Computed values

With r²SCAN+rVV10, we obtain for C14H14Cl2Zr in C2/c, No. 15 a density-of-states mass of conduction electrons of 12 mₑ, an effective conduction band density of states (300 K) of 1e+21 per cm³, a CB1–CB2 separation of 0.00 eV, a mh* of 3.0 mₑ, a valence-band density-of-states effective mass of 4.9 mₑ and an effective density of states at the valence band edge at 300 K of 2.7e+20 per cm³.
Calculations on Au7Ga in Fm-3m, No. 225 with r²SCAN yield a C11 of 157 GPa, a C12 of 140 GPa and a C44 of 17.7 GPa.